First-principles data

Crystal & Space group & System & Theory & Magnetic moment of the gold atom in the minimum-energy configuration [μB] & Relaxation volume in the lowest-energy state [Å^3] & Shortest Au–Zr interatomic distance in the most stable configuration [Å] \\
\hline
Zr & P63/mmc, no. 194 & gold diffusing by the vacancy mechanism, occupying the Zr lattice site, associated with a missing Zr atom & r²SCAN & 0.01 & -19.9 & 3.06 \\